DFT results

BEEF-vdW gives rhombohedral Hg<sub>4</sub>Mg<sub>3</sub>Se<sub>2</sub>Te<sub>5</sub> (R3m) a volume of 34 Å³ per atom. MACE-MPA-0 (machine-learned potential) gives half-Heusler RhThSb an energy of formation of -1.1 eV per atom. DFT (PBEsol) predicts that tetragonal Fe<sub>8</sub>Mo (I4/mmm) has a density of states within about 0.2 eV of the Fermi level of 1.226 states/eV per atom, a spin polarisation near the Fermi level of -3.92 % and a largest spin moment on one atom of 1.539 μB. HSE06 hybrid DFT gives tetragonal Rh<sub>4</sub>MnNb<sub>5</sub> (P4/mmm) a density of states within about 0.2 eV of the Fermi level of 0.543 states/eV per atom.